Calculated properties

Compound & Theory & Total energy change from the initial state [eV] \\
\hline
Si: silicon with 2 C and 1 H added, and 2 Si removed, in charge state +1, structure a439a8 & PBEsol & 0.38 \\
HfO2: monoclinic HfO2 with 1 Ag, 1 C, 1 O and 1 H added, in charge state +2, structure 830534 & r²SCAN & -7.22 \\